Calculated properties

Crystal	Space group	System	Functional	Remark	Result	observed
In4GaAl3As8	P-4m2	-	PET-OMat-S (machine-learned potential)	-	bulk modulus B 56 GPa	-
tetragonal Ag1 Hg2 In1 S4	I-42m	[001] axis strained uniaxially by +2%	r2SCAN meta-GGA	-	elastic strain energy 0.762 meV atom⁻¹; longitudinal stress in uniaxial tension (+) or compression (−) 0.488 GPa	-
monoclinic Cu2 O3 Pb1	P2/m	-	r2SCAN meta-GGA	-	crystallographic density D<sub>x</sub> 7.745 g/cm^3; average distance from each atom to its closest neighbor 2.021 angstrom; mean separation ⟨d⟩ between lead and its 8 closest neighbors 2.681 angstrom	-
tetragonal B2 Ge1 Mg1 N4	I-42m	[100] axis strained uniaxially by +1.2%	DFT (PBEsol)	without LO-TO splitting	ω<sub>max</sub>(Γ) 918 cm-1	-
SrCr2Sb2	P-3m1	-	DFT (PBEsol)	-	polycrystalline shear wave velocity 1.984 km s⁻¹; Debye temperature (elastic) 221.0 K	-
hexagonal Al1 Au1 Nb1	P-6m2	-	r2SCAN meta-GGA	-	N(E) within ~0.2 eV of E<sub>F</sub> 0.592 states/eV per atom; Fermi-surface average of v<sub>F</sub> 2.916 10⁵ m/s; direction-averaged ω<sub>p</sub> 3.037 eV; Drude ħω_p (ab-plane component) 3.149 eV; c-axis Drude plasma frequency 2.797 eV; ⟨ρλ⟩ (orientational average) 16.80 10⁻¹⁶ Ω m²	-
tetragonal ordered In<sub>0.75</sub>Al<sub>0.25</sub>Sb	I-42m	-	DFT (PBEsol)	-	lowest optical phonon frequency at Γ (imaginary shown as negative) 40.38 cm-1; lattice thermal conductivity (κ<sub>xx</sub> + κ<sub>yy</sub> + κ<sub>zz</sub>)/3 at 300 K 10.13 W/m-K; basal-plane (⊥ c) lattice thermal conductivity at T = 300 K 10.39 W/m-K; phonon thermal conductivity along the c-axis at 300 K 9.598 W/m-K; average lattice thermal conductivity of the isotopically pure crystal at 300 K 10.18 W/m-K	-
orthorhombic Cu1 Sb1 Te2	Pnma	-	DFT (PBEsol)	-	mean atomic volume 27.8 Å³ per atom	-
TaO2At	Cmcm	-	r2SCAN+D3(BJ)	-	directionally averaged hole effective mass (harmonic mean) 0.558 m_0; G<sub>Hill</sub> 39.26 GPa; Young's modulus E in the Hill approximation 97.50 GPa; ν<sub>VRH</sub> 0.242	-
SnPtS2Te2	P2/m	-	rVV10	doubtful: it relaxed to a cell whose proportions differ from the given one's by over 8%	mean atomic volume 26.0 Å³ per atom	-
Mg2STe	P3m1	-2% uniaxial strain along [0001]	DFT (PBEsol)	-	theoretical E<sub>g</sub> 1.55 eV	-
tetragonal Cl4 Cs1 Ge1 Rb1	I4mm	[110] axis strained uniaxially by -1%	PET-MAD-S 1.6 (machine-learned potential)	-	elastic strain energy 0.243 meV atom⁻¹; longitudinal stress in uniaxial tension (+) or compression (−) -0.236 GPa	-
ZrZnGa2	P4/mmm	-	r2SCAN meta-GGA	without LO-TO splitting	ω<sub>max</sub>(Γ) 242 cm-1	-
trigonal Al2 Fe7	P-3m1	-	PBEsol+SOC	-	N(E) within ~0.2 eV of E<sub>F</sub> 0.898 states/eV per atom; maximum site-projected spin moment 2.268 μ_B; maximum magnitude of the site-projected orbital moment 0.062 μ_B	-
KNaCs2Se2	P4mm	-	HSE06 hybrid DFT	-	crystallographic density D<sub>x</sub> 3.261 g/cm^3; average distance from each atom to its closest neighbor 3.111 angstrom; lattice constant a 5.335 angstrom; unit-cell parameter c 8.691 angstrom; average nearest-neighbor distance at the 4-coordinate Cs site 3.515 angstrom	-
tetragonal Ca1 O4 W1	I4<sub>1</sub>/a	-	DFT (PBEsol)	-	static k value 11.5	static permittivity = 10 (ceramic, microwave frequency)